DFT results

- Ag1 Al1 Ir1 La2 (P2_1/m, no. 11): r²SCAN N(EF) including spin-orbit coupling 0.71 per eV per atom
- Au1 La2 Ni4 Si3 (P-4m2, no. 115): r²SCAN N(EF) including spin-orbit coupling 0.69 per eV per atom
- Tl5AmS4 (C2/m): r2SCAN+rVV10 N(EF) including spin-orbit coupling 0.45 per eV per atom
- WNi5Rh6 (C2/m): r²SCAN N(EF) including spin-orbit coupling 1.07 per eV per atom, atomisation energy per atom including spin-orbit effects 5.19 eV/atom